Computed values

According to HSE06 with spin-orbit coupling, Pb2InI5 (P3m1) has a proportion of spin along one axis at the top of the valence band (HSE06 functional) of 50 %, a valence-band-edge spin splitting calculated with HSE06 of 84 meV, a HSE06 Rashba coefficient α_R at the VBM of 0.52 eV Å, an overall proportion of VBM spin polarization along one axis from HSE06 of 50 % and a valley splitting at the valence band maximum (HSE06) of 0.000 meV.